Computed values

According to scalar-relativistic LDA, an isolated pair of neutral Al and Ta atoms (lowest electronic state found, relative to the separate atoms) (remark: not checked against measurements) has an interaction energy (0.25 Å apart) of 8956.4 eV, an interaction energy (0.3 Å apart) of 5675.9 eV, an interaction energy (0.35 Å apart) of 3780.9 eV, an interaction energy (0.4 Å apart) of 2625.3 eV, an interaction energy (0.45 Å apart) of 1873.8 eV and an interaction energy (0.5 Å apart) of 1356.8 eV. At the r2SCAN+rVV10 level, a shorted capacitor of tetragonal (P4mm) KNbO3 (001) between VN(001) electrodes (17 cation planes thick, ending in KO, rock-salt VN strained to fit the film, abrupt single-domain model, polarity named as it started, at the interface that the polarization points toward) (remark: not checked against measurements; the film lost most of its polarization as it relaxed) shows an areal density of contacts from the film's O to the electrode's V of 6.3 per nm², a shortest length of contacts from the film's O to the electrode's V of 1.69 Å, a mean length of contacts from the film's O to the electrode's V of 1.69 Å, an areal density of contacts from the film's K to the electrode's V of 31.7 per nm², a shortest length of contacts from the film's K to the electrode's V of 3.00 Å and a mean length of contacts from the film's K to the electrode's V of 3.45 Å. At the HSE06 level, an O atom (bonded to 2 Si at 1.63 to 1.64 Å with an angle of 142°; 3.2 Å from the defect's centre; 1.7 Å into the amorphous SiO2 from the interface) at a Si dangling bond (backed by three Si, a model of the Pb1 centre) (charge 0; spin moment 1 μB; 0.6 Å into the Si from the interface) in a stack of nitrided SiO2 on Si(001) (remark: one small model of the interface) shows an intrinsic-atomic-orbital (IAO) charge of O (ground state) of -0.90 e. According to r2SCAN, an O atom (neighbours In at 2.03 Å (which has 5 O), In at 2.19 Å (6 O), In at 2.21 Å (6 O), In at 2.22 Å (5 O); 2.58 Å from the defect) at an O vacancy (charge +2; the missing O was bonded to 4 In; nearest metals In at 1.9 Å, In at 2.3 Å, In at 2.6 Å, In at 2.8 Å and In at 3.0 Å) in a-In2O3 (remark: such values missed their lab check; a learned potential made the glass) has a quadrupole coupling C_Q of ¹⁷O of 2.17 MHz and a field-gradient asymmetry η of 0.50. At the ωB97M-V//ωB97X-D3(BJ) level, the gas-phase ion-pair formation e⁻ + Hf(CH2Ph)Cl3 → Hf(CH2Ph)Cl2⁺ (rearranged) + Cl⁻ + e⁻ (remark: not checked against measurements) shows a thermochemical threshold energy at 0 K of 7.14 eV. At the RPBE-D3//r2SCAN+rVV10 level, SiH3Cl on a clean germanium (100) surface, p(2×2) reconstruction with asymmetric (buckled) dimers (non-dissociative adsorption, θ = 0.78 nm⁻²) (remark: the same calculation in r2SCAN+rVV10 missed its lab check; at best metastable, as a reacted form is lower in r2SCAN+rVV10) shows an adsorption energy (negative if bound) of -0.31 eV. According to LDA on r2SCAN+rVV10 geometries, a vacuum-separated HfO2 (111) slab containing 5 cation layers and constructed from the monoclinic structure (space group P21/c) (with 5 adsorbed H2O per face in a 49 Å² surface unit cell) (remark: not checked against measurements; some molecules are loosely bound and turn easily; sensitive to the arrangement of H) has a magnitude of the difference between its faces' vacuum levels of 0.01 eV. According to binary-encounter-Bethe (BEB) theory on Hartree-Fock orbitals with an ωB97M-V threshold, gaseous RuMe(CO) (name: carbonyl(methyl)ruthenium) (remark: not checked against measurements; Hartree-Fock's electronic state may differ from DFT's) has an electron-impact ionization rate coefficient (Maxwellian electrons, kT = 2 eV) of 5.7e-16 m³/s, an electron-impact ionization rate coefficient (Maxwellian electrons, kT = 3 eV) of 3.6e-15 m³/s, an electron-impact ionization rate coefficient (Maxwellian electrons, kT = 5 eV) of 2e-14 m³/s and an electron-impact ionization rate coefficient (Maxwellian electrons, kT = 10 eV) of 9e-14 m³/s. According to rev-vdW-DF2 with HSE06 band edges, a substitutional As impurity at the Se site (As_Se) in zinc selenide (each chemical potential set to the energy per atom of the pure element) (remark: not checked against measurements) has a formation energy with Fermi level in mid gap of 1.64 eV and a most stable charge with Fermi level in mid gap of -1 e. According to optB88-vdW//r2SCAN+rVV10, the reaction MoO2Cl2 → MoOCl2* + O* at a full inhibitor layer of ethanol (bound by EtOH → C2H5O* + ½ H2; 5.7 per nm²), less one molecule per cell, on bare (0001) face of ruthenium (1.57 nm² surface unit cell) (remark: not checked against measurements; the inhibitors move aside, over an unknown barrier; the top may be a constrained point on the way into the layer) has a transition-state energy (relative to the separated reactants) of -0.82 eV and a shift of the transition-state energy by the inhibitor (inhibited less uninhibited surface, each at its best site) of 1.65 eV. At the r2SCAN + a Boltzmann size-effect model level, C54 titanium disilicide [Fddd, No. 70] (top surface (111), transport within that plane at right angles to [1-10], monocrystalline, completely diffuse boundary scattering, a shortest and c longest lattice parameter) (remark: not checked against measurements; its bulk resistivity comes from a calculation that missed its lab check) shows a square-wire resistivity at 295 K (5 nm wide) of 36.0 μΩ cm, a square-wire resistivity at 295 K (10 nm wide) of 23.6 μΩ cm and a square-wire resistivity at 295 K (20 nm wide) of 17.4 μΩ cm. At the r2SCAN ΔSCF level, an O atom (neighbours In at 2.10 Å (which has 5 O), Zn at 2.15 Å (4 O), In at 2.15 Å (5 O), In at 2.19 Å (6 O); 2.65 Å from the defect) at an O vacancy holding one H (charge +1; as H on metal; the missing O was bonded to 3 In and 1 Ga; nearest metals In at 2.2 Å, In at 2.3 Å, Zn at 2.8 Å, In at 2.8 Å and Ga at 3.3 Å) in amorphous In-Ga-Zn oxide (In:Ga:Zn = 4:1:1) (remark: not checked against measurements; a learned potential made the glass; without the cell's charged background, about 0.2 eV higher per unit of positive charge) shows a core-level O 1s binding-energy shift (relative to its element's mean in the defect-free film) of -0.09 eV.